Simulation summary

Calculations on hexagonal AsLi3 (P6/mmm) with r²SCAN+D3(BJ) (remark: doubtful: it includes the strain energy of another functional's geometry) yield a ΔHf of -0.70 eV atom⁻¹. Experimentally, AsLi3 (P63/mmc) has a formation enthalpy of -340 kJ/mol.
Calculations on an isolated sheet of trigonal ordered GaTe0.5Se0.5 (P3m1) (layer count 1) with PBE+D3 (remark: doubtful: it includes the strain energy of another functional's geometry) yield a ΔHf of -0.40 eV atom⁻¹.
With SevenNet-0+D3(BJ) (machine-learned potential), we obtain for an isolated sheet of monoclinic ordered W0.5Mo0.5Se2 (Pm) (layer count 1) a ΔHf of -0.59 eV atom⁻¹.
Calculations on monoclinic AlGe3Si4Ti4 (C2) with PW91 yield a ΔHf of -0.43 eV atom⁻¹.
Calculations on orthorhombic AgHg5ScZr (Amm2) with GGA-PBEsol yield a ΔHf of -0.27 eV atom⁻¹.
With GGA-PBEsol, we obtain for orthorhombic PdPtSi2 (Pmc2_1) a ΔHf of -0.68 eV atom⁻¹.
With GGA-PBEsol, we obtain for an isolated sheet of 1T-Se2Ti (P-3m1) (layer count 1) (remark: doubtful: it includes the strain energy of another functional's geometry) a ΔHf of -1.11 eV atom⁻¹.
Calculations on TaNbP2 (Pc) with WC (remark: doubtful: it includes the strain energy of another functional's geometry) yield a ΔHf of -1.06 eV atom⁻¹.